First-principles data

Task: estimate the transition-state theory on r²SCAN+rVV10 (no better than guessing on published processes) result for the initial uptake of trimethylaluminium with no inhibitor on TiN(111) bearing a full monolayer of O on the next N sites, one third of them capped with H, vs. amorphous SiO2 at 4.1 OH/nm² (precursor partial pressure 10 Pa) (remark: this method missed its lab check on sticking probabilities; first steps on ideal surfaces, not a film's selectivity; one patch of a glass that a learned potential made; the slab has a lower form; this approach missed its lab check on selectivity).
Answer: log10 of the uptake rate on oxidised TiN over that on SiO2 at 150 °C 0.0, log10 of the uptake rate on oxidised TiN over that on SiO2 at 250 °C 0.0 and log10 of the uptake rate on oxidised TiN over that on SiO2 at 350 °C 0.0